Crystal  Case  Functional  Remark  Result
SiO dissociation step on Ni/Si-terminated NiSi(111) (SiO(a) → O(a) + Si(a))  -  optB88-vdW//rev-vdW-DF2  the same calculation in rev-vdW-DF2 missed its lab check  barrier height from the adsorbed reactant to the transition state 0.98 eV; apparent activation energy relative to the gas-phase reactant -1.95 eV
surface reaction CH<sub>2</sub>CCHC(a) → CH<sub>2</sub>C(a) + CHC(a) over Si-terminated PtSi(011) (axes b < a < c)  -  rev-vdW-DF2  this method missed its lab check  barrier height from the adsorbed reactant to the transition state 1.81 eV
surface reaction CHCHCHCHCH_ads → CHCHCCHCH_ads + H_ads on single-crystal Ni(111)  -  rev-vdW-DF2  this method missed its lab check  barrier height from the adsorbed reactant to the transition state 0.35 eV
reaction C<sub>2</sub>H<sub>6</sub>* → 2 CH<sub>3</sub>* on Si-terminated tetragonal WSi<sub>2</sub>(112)  -  optB88-vdW//rev-vdW-DF2  the same calculation in rev-vdW-DF2 missed its lab check  barrier height from the adsorbed reactant to the transition state 2.11 eV; apparent activation energy relative to the gas-phase reactant 1.82 eV
loss of hydrogen to the surface, cyclo[C(CH<sub>2</sub>CH<sub>3</sub>)(SiH<sub>3</sub>)CHCHCHCH]* → cyclo[C(CH<sub>2</sub>CH<sub>3</sub>)(SiH<sub>2</sub>)CHCHCHCH]* + H*, on Ru/Si-terminated CsCl-type RuSi(110)  -  optB88-vdW//rev-vdW-DF2  the same calculation in rev-vdW-DF2 missed its lab check; it probably has a faster way to split  barrier height from the adsorbed reactant to the transition state 0.28 eV; apparent activation energy relative to the gas-phase reactant -1.89 eV
BN* → B* + N* on Ru(10-15)  -  r2SCAN+rVV10//rev-vdW-DF2  the same calculation in rev-vdW-DF2 missed its lab check  barrier height from the adsorbed reactant to the transition state 1.54 eV
IrCl(CO)<sub>2</sub>* → Ir(CO)<sub>2</sub>* + Cl* on Al/Ir-terminated IrAl(110)  -  optB88-vdW//rev-vdW-DF2  the same calculation in rev-vdW-DF2 missed its lab check  barrier height from the adsorbed reactant to the transition state 0.30 eV
splitting of chemisorbed Ta(CH<sub>3</sub>)<sub>2</sub>Cl into adsorbed Ta(CH<sub>3</sub>)<sub>2</sub> and a chlorine adatom on Si-terminated TaSi<sub>2</sub>(10-12)  -  r2SCAN+rVV10//rev-vdW-DF2  the same calculation in rev-vdW-DF2 missed its lab check; the surface itself rearranges  barrier height from the adsorbed reactant to the transition state 0.79 eV
surface reaction MoO<sub>2</sub>Cl_ads → MoOCl_ads + O_ads on single-crystal Mo(111)  -  r2SCAN+rVV10//rev-vdW-DF2  the same calculation in rev-vdW-DF2 missed its lab check  barrier height from the adsorbed reactant to the transition state 1.08 eV
reaction Rh(acac)(cod)* → Rh(cod)* + acac* on Rh(111) precovered with 3.8 NH per nm²  1.57 nm² cell, acac: acetylacetonate, cod: 1,5-cyclooctadiene  optB88-vdW//rev-vdW-DF2  the same calculation in rev-vdW-DF2 missed its lab check on clean surfaces' barriers; DFT didn't follow the whole path  barrier height from the adsorbed reactant to the transition state 0.37 eV
reaction CH3* → CH2* + H* on Al/Ni-terminated NiAl(110) precovered with 5.3 CH3 per nm²  0.94 nm² cell  RPBE//rev-vdW-DF2  -  barrier height from the adsorbed reactant to the transition state 1.03 eV; E<sub>a</sub> of the reverse step, with the products adsorbed apart as the reference 0.69 eV; E<sub>TS</sub>(covered) − E<sub>TS</sub>(clean), both relative to the gas phase 0.08 eV
the reaction CH2OH* → HCHO* + H* on Si-terminated hexagonal MoSi2(10-11)  -  rev-vdW-DF2  this method missed its lab check; the surface itself rearranges  barrier height from the adsorbed reactant to the transition state 0.69 eV